Calculated properties

## α-quartz O2Si, pair made of a Sn atom occupying a Si lattice site and a F atom occupying an O lattice site (Sn_Si–F_O), charge 0, spin 1/2, about C1 symmetry, nucleus: F with 1 Si at 1.58 Å, part of the defect, 2.9 Å from the atom with the most spin
PBEsol on HSE06 geometries results
remark: in a test radical the isotropic part was over 25% off the all-electron value
isotropic ¹⁹F hyperfine coupling constant: 8.65 MHz
¹⁹F axial hyperfine parameter (A∥ − a_iso)/2: 1.38 MHz

## 4H-SiC (space group P63mc), F on C's site next to interstitial O, 4H polytype, charge 0, spin 1/2, on the quasi-cubic site of C, about Cs symmetry, nucleus: F with 2 Si at 1.77 Å, part of the defect, 1.77 Å from the atom with the most spin
HSE06 results
remark: probably depends on the cell's size; in a test radical the isotropic part was over 25% off the all-electron value
isotropic ¹⁹F hyperfine coupling constant: 564 MHz
¹⁹F axial hyperfine parameter (A∥ − a_iso)/2: 10.9 MHz